Calculated properties

With MACE-MPA-0 (machine-learned potential), we obtain for La₂Fe₁₇ (R3̄m, no. 166) a lowest optical-branch frequency at the BZ center (negative for an imaginary mode) of 72.48 cm^-1.
With r²SCAN+SOC, we obtain for Nb (Fd3̄m, no. 227) a DOS near E_F (about ±0.2 eV) of 0.957 states/eV per atom.
With DFT (PBEsol), we obtain for MgCd3STe3 (R3m) a formation energy of -0.51 eV atom⁻¹.
Calculations on Y₂Pt₄ZnPb₃ (P4̄m2, no. 115) with SevenNet-0 (machine-learned potential) (remark: without LO-TO splitting) yield an ω_max(Γ) of 172 cm^-1.